Computed values

Crystal	Space group	Case	Theory	Remark	Lowest principal value of the force dipole tensor at defect charge q = +2, Fermi level at the top of the valence band (positive when it dilates the crystal) [eV]	Middle principal elastic dipole moment at charge +2, Fermi level at VBM (sign convention: positive expands the crystal) [eV]	Highest principal component of the elastic dipole tensor, P_max (charge state +2, Fermi level at the valence band maximum, positive for expansion of the host) [eV]
wurtzite zinc oxide	P63mc	point defect Sn_Zn, global-minimum configuration found for each charge state	DD-r2SCAN	not checked against measurements	8.8	13.0	13.0